DFT results

LAK on r2SCAN geometries gives the F-43m AlSb host with carbon incorporated at 1.56% of the antimony lattice positions (2.7×10²⁰ cm⁻³) (ordered neutral dopants, r2SCAN+rVV10 lattice parameters of the pristine host, spin-orbit coupling neglected) (remark: the same calculation in HSE06 missed its lab check) a hole optical effective mass of 0.415 mₑ and a ħω_p of 0.943 eV.
HSE06 on r2SCAN geometries predicts that crystalline AlSb (F-43m) containing 6.25 Ge_Sb impurities per hundred Sb sites (1.1×10²¹ cm⁻³) (ordered neutral dopants, r2SCAN+rVV10 lattice parameters of the pristine host, spin-orbit coupling neglected) (remark: this method missed its lab check) has a hole optical effective mass of 0.432 mₑ and a ħω_p of 1.85 eV.
LAK on r2SCAN geometries predicts that InAlP2:Cd (P-4m2, 12.5% of Al sites, [Cd] = 1.4×10²¹ cm⁻³) (chemically ordered alloy, periodic neutral impurities, r2SCAN lattice of the undoped host, spin-orbit coupling neglected) (remark: the same calculation in HSE06 missed its lab check; the band is ill-defined at some k-points; the mass is rough, as the band is strongly mixed) has a hole optical effective mass of 0.715 mₑ and a ħω_p of 1.62 eV.
DFT-r2SCAN gives crystalline AlAs (F-43m) containing 6.25 Zn_Al impurities per hundred Al sites (1.4×10²¹ cm⁻³) (non-SOC calculation, ordered array of neutral impurities, host at its undoped r2SCAN lattice constants) (remark: the same calculation in HSE06 missed its lab check) a hole optical effective mass of 0.571 mₑ and a ħω_p of 1.82 eV.
DFT-r2SCAN gives Si3Ge:Tl (P-4m2, 4.17% of Si sites, [Tl] = 1.5×10²¹ cm⁻³) (ordered alloy host, neutral dopants in a periodic supercell, site with 2 Si and 2 Ge neighbors, lattice fixed at undoped r2SCAN values, C_2v site, without spin-orbit coupling) (remark: the same calculation in HSE06 missed its lab check; another form is close in energy, and other methods may prefer it; the band is ill-defined at some k-points; the mass is rough, as the band is strongly mixed) a hole optical effective mass of 0.384 mₑ and a ħω_p of 2.33 eV.